Computed values

r2SCAN gives a Ti interstitial defect in ordered Sc0.125Al0.875N (No. 8) (ordered alloy) (remark: the spin is unsure; a lower state may be missing) an on-site magnetic moment of Ti in the +3 charge state, integrated over the PAW sphere of 0.80 μB, an on-site magnetic moment of Ti in the +2 charge state, integrated over the PAW sphere of 1.43 μB, an on-site magnetic moment of Ti in the +1 charge state, integrated over the PAW sphere of 1.85 μB, an on-site magnetic moment of Ti in the -1 charge state, integrated over the PAW sphere of 0.49 μB and an on-site magnetic moment of Ti in the -3 charge state, integrated over the PAW sphere of 0.28 μB.